Task: estimate the HSE06-D3(BJ)//r²SCAN+rVV10 with a CCSD(T) cluster correction result for the etch step (*Si)3SiBr + H2O(g) → (*Si)3Si(OH) + HBr(g) (H2O replacing Br) on Si(111), with one Br on each top Si atom (1.15 nm² cell) (remark: not checked against measurements).
Answer: adsorption energy E_ads before reaction (negative = exothermic) -0.14 eV, energy of reaction for infinitely separated reactants and products 0.18 eV, energy of the adsorbed products relative to the separated reactants -0.13 eV and desorption energy E_des of the volatile product 0.31 eV

Task: estimate the ωB97M-V//r²SCAN+rVV10 result for the reaction O-AlEt2* + OH → O-AlEt(OH)* + Et (ligand's substitution by a radical; following O-H* + AlEt3 → O-AlEt2* + C2H6; the grafted Al is bonded to one O and one OH of the surface) on α-cristobalite SiO2(101) with 4.9 single silanols per nm² (1.63 nm² cell) (remark: not checked against measurements; the surface has already gained unpaired spins).
Answer: E_ads before reaction (negative = bound) -2.44 eV

Task: estimate the r²SCAN+rVV10 result for the etch step HCl(g) → Cl (held as an anion, near the surface but with no covalent bond to it) + H (on 1 O) (HCl splitting its H-Cl bond, starting over Ta and O) on a-Ta2O5 with 4.7 surface OH sites per nm² (simulation cell of 1.27 nm²) (remark: not checked against measurements; one patch of a glass that a learned potential made; the surface is metastable, as it has a lower form).
Answer: adsorption energy E_ads before reaction (negative = exothermic) -0.61 eV, product energy relative to the separated reactants -0.85 eV and energy of the same dissociation relative to the separated reactants, product in its lowest-energy structure found even if bonded otherwise than in the equation -1.02 eV

Task: estimate the RPBE//r²SCAN+rVV10 result for the reaction O-H* + SiH3Me → O-SiH2Me* + H2 (first ligand exchange) on hydroxylated monoclinic HfO2(-111) surface bearing 2.3 terminal OH and 2.3 bridging OH per nm² (in-plane supercell area of 1.31 nm²) (remark: not checked against measurements).
Answer: adsorption energy E_ads of the reactant (negative = exothermic) 0.22 eV, energy of reaction ΔE_r (reactants and products both separated) -0.45 eV, reaction energy from separated reactants to separated products at the most favorable site found -0.30 eV, ΔE (separated reactants → adsorbed products, before desorption) -0.42 eV and volatile by-product desorption energy -0.03 eV